{"compound": "amorphous InGaZnO4 of low density (5.53 g/cm³)", "system": "O atom (bonded to 1 In and 3 Zn; 3.86 Å from the defect) at an O vacancy holding one H (charge +1; as H on metal; the missing O was bonded to 1 Ga and 3 Zn; nearest metals Ga at 1.9 Å, Zn at 2.1 Å, Zn at 2.7 Å, Zn at 3.3 Å and Zn at 3.4 Å)", "method": "LAK on r2SCAN geometries", "remark": "such values missed their lab check; a learned potential made the glass; the sign means little, as η is near 1", "quadrupole coupling C_Q of ¹⁷O [MHz]": -2.96}